{"compound": "HfTa3CN3", "space_group": "#38", "method": "r2SCAN+SOC", "remark": "doubtful: it includes the strain energy of another functional's geometry", "formation energy per atom [eV/atom]": -1.17}
{"compound": "Mg2LaZnP3", "space_group": "P63/mmc", "method": "DFT-HSE06", "remark": "without LO-TO splitting", "highest-frequency Γ mode without LO–TO splitting [1/cm]": 424}
{"compound": "InGa3AlSb5", "space_group": "#44", "method": "DFT-PBEsol", "Debye temperature Θ_D from the average sound velocity [K]": 242.8}
{"compound": "ZnGa2STe2Se", "space_group": "#1", "method": "MS-B86bl", "formation energy per atom [eV/atom]": -0.47}